Simulation summary

* ZrNbB2 (Amm2): r²SCAN net magnetization 0.00 μ_B/atom